Calculated properties

With HSE06 on r²SCAN geometries, we obtain for an O vacancy (charge +1; the missing O was bonded to 2 Ga and 1 Zn; nearest metals Ga at 1.7 Å, Ga at 1.8 Å, Zn at 2.1 Å, Zn at 3.1 Å and Ga at 3.3 Å) in amorphous Ga-Zn oxide (Ga:Zn = 2:1) (remark: not checked against measurements; a learned potential made the glass; this form is never the stable one in HSE06) a standard deviation of the whole ESR pattern from In, Ga and H hyperfine splittings of 69.1 mT, a standard deviation of the whole ESR pattern from In, Ga and H hyperfine splittings (without the nucleus that adds most) of 20.0 mT and a participation ratio of the spin (as a share of a cell of about 170 atoms) of 0.040. With r²SCAN, we obtain for an O vacancy holding one H (charge 0; as H on metal; the missing O was bonded to 2 In and 1 Ga; nearest metals Ga at 1.9 Å, In at 2.3 Å, In at 2.4 Å, In at 2.9 Å and Ga at 3.2 Å) in low-density non-crystalline InGaZnO4 (mass density 5.24 g/cm³) (remark: not checked against measurements; a learned potential made the glass; this form is never the stable one in HSE06) a standard deviation of the whole ESR pattern from In, Ga and H hyperfine splittings of 678.6 mT, a standard deviation of the whole ESR pattern from In, Ga and H hyperfine splittings (without the nucleus that adds most) of 23.3 mT and a participation ratio of the spin (as a share of a cell of about 170 atoms) of 0.035. Calculations on an O vacancy holding one H (charge 0; as H on metal; the missing O was bonded to 1 In and 2 Zn; nearest metals Zn at 1.7 Å, Zn at 2.0 Å, In at 2.3 Å, Zn at 3.0 Å and Zn at 3.1 Å) in amorphous In-Ga-Zn oxide (In:Ga:Zn = 1:1:2) with LAK on r²SCAN geometries (remark: not checked against measurements; a learned potential made the glass; this form is never the stable one in HSE06) yield a standard deviation of the whole ESR pattern from In, Ga and H hyperfine splittings of 161.0 mT, a standard deviation of the whole ESR pattern from In, Ga and H hyperfine splittings (without the nucleus that adds most) of 51.7 mT and a participation ratio of the spin (as a share of a cell of about 160 atoms) of 0.048.